DFT results

Within DFT (r2SCAN), Hf2FeCo6 (C2/m) (+2% biaxial strain in the (010) plane) is found to have a magnetic moment of 1.17 μB per atom.
Fe3Au5CoNi (Pm) was studied in PET-OMat-S (machine-learned potential), where its shear modulus (Hill average) equals 40.08 GPa, its Young's modulus (Hill average) equals 110.1 GPa, its Poisson's ratio (Hill average) equals 0.373, its longitudinal speed of sound in a polycrystal equals 3.745 km/s, its transverse speed of sound in a polycrystal equals 1.683 km/s and its elastic Debye temperature equals 229.7 K.